First-principles data

We ran WC on ordered WS₁.₇₅Te₀.₂₅ (No. 8) and found that its mh* (harmonic average over directions) is 0.738 m₀.

We ran mBJ on Cd₃Zn₂MgO₆ (No. 8) and found that its mh* (harmonic average over directions) is 1.037 m₀.

We ran GGA-PBE on ordered MgSi₀.₅Ge₀.₅O₃ (No. 146) and found that its mh* (harmonic average over directions) is 2.190 m₀, its Hill shear modulus is 104.9 GPa, its Young's modulus E in the Hill approximation is 262.7 GPa, its highest Γ-point phonon frequency of the simulation cell is 712.1 1/cm, its mixing energy relative to MgGeO₃ and MgSiO₃ in the R3̄ structure is 6.352 meV/atom and its Hill-averaged Poisson ratio is 0.252.

When ZnGeO₂ (No. 6) is calculated with DFT-LDA (remark: doubtful), the mh* (harmonic average over directions) is 3.201 m₀.

When Ga3AlSb2As2 (Pm) is calculated with r²SCAN (remark: doubtful), the mh* (harmonic average over directions) is 0.279 m₀.

We ran GGA-PBEsol on ordered NaMgSb₀.₇₅P₀.₂₅ (No. 8) and found that its mh* (harmonic average over directions) is 0.247 m₀, its Hill shear modulus is 12.57 GPa, its Young's modulus E in the Hill approximation is 31.39 GPa, its highest Γ-point phonon frequency of the simulation cell is 312.9 1/cm, its mixing energy relative to NaMgP and NaMgSb in the P63mc structure is 18.65 meV/atom and its Hill-averaged Poisson ratio is 0.248.

When LaYO2I2 (Imma) is calculated with vdW-DF-cx (remark: doubtful), the mh* (harmonic average over directions) is 0.616 m₀.

When a 2D sheet of CdCl₂ (No. 166) (2 monolayers) is calculated with PBE+D3(BJ) (remark: doubtful), the mh* (harmonic average over directions) is 1.155 m₀.

When ordered MoS₀.₅Se₁.₅ (No. 8) is calculated with optB88-vdW, the mh* (harmonic average over directions) is 0.916 m₀.

When ordered Cd₀.₅Zn₀.₅Se₀.₇₅Te₀.₂₅ (No. 8) is calculated with PBE+D3, the mh* (harmonic average over directions) is 0.193 m₀.

We ran GGA-PBE on ordered Cs₀.₅Rb₀.₅NiCl₃ (No. 187) (remark: doubtful) and found that its mh* (harmonic average over directions) is 1.842 m₀.

When W3MoO12 (P4/mmm) is calculated with GGA-PBEsol (remark: doubtful: the gap is so narrow that the bands may be inverted), the mh* (harmonic average over directions) is 1.734 m₀.

When ordered Li₂Zn₀.₅Cd₀.₅Cl₄ (No. 216) is calculated with PBE+D3 (remark: doubtful), the mh* (harmonic average over directions) is 1.128 m₀.

We ran DFT-LDA on ordered KO₃Br₀.₅Cl₀.₅ (No. 160) and found that its mh* (harmonic average over directions) is 1.530 m₀, its Hill shear modulus is 17.44 GPa, its Young's modulus E in the Hill approximation is 43.47 GPa, its C11 is 61.92 GPa, its C12 is 19.67 GPa and its C13 is 20.24 GPa.

We ran GGA-PBE on InScO₃ (No. 161) and found that its mh* (harmonic average over directions) is 1.821 m₀, its Hill shear modulus is 68.12 GPa, its Young's modulus E in the Hill approximation is 179.2 GPa, its C11 is 274.7 GPa, its C12 is 138.2 GPa and its C13 is 106.1 GPa.

We ran GGA-PBE on ordered In₀.₅Al₁.₅O₃ (No. 146) and found that its mh* (harmonic average over directions) is 2.125 m₀.

When ordered Cd₀.₅Mg₀.₅Se₀.₃₇₅Te₀.₆₂₅ (No. 6) is calculated with PW91, the mh* (harmonic average over directions) is 0.340 m₀.

When a 2D sheet of ordered PtPdSe₂Te₀.₅S₁.₅ is calculated with GGA-PBE, the mh* (harmonic average over directions) is 1.089 m₀ and the enthalpy of mixing from the two-dimensional end members PtPdSe₂S₂ and PtPdSe₂Te₂ of the same structure type is 4.517 meV/atom.

We ran GGA-PBE on Ag₃LiC₂O₆ (No. 1) and found that its mh* (harmonic average over directions) is 1.169 m₀.

When a 2D sheet of ordered In₀.₅Ga₀.₅S (No. 160) (3 monolayers) is calculated with rev-vdW-DF2, the mh* (harmonic average over directions) is 3.171 m₀.

We ran rev-vdW-DF2 on a sheet of 2H-MoTe2 (P63/mmc) (2 layers) (remark: doubtful: two programs disagree under rev-vdW-DF2) and found that its mh* (harmonic average over directions) is 4.426 m₀.

When Si3Ge3N8 (R-3m) is calculated with revPBE+D3, the mh* (harmonic average over directions) is 0.813 m₀.

When ordered HfSTe₀.₅Se₀.₅ (No. 2) is calculated with r²SCAN+D3(BJ), the mh* (harmonic average over directions) is 0.318 m₀ and the mixing energy relative to HfSSe and HfSTe in the C2/m structure is 5.079 meV/atom.

When PdCs₂F₆ (No. 225) is calculated with DFT-LDA (remark: doubtful), the mh* (harmonic average over directions) is 5.313 m₀.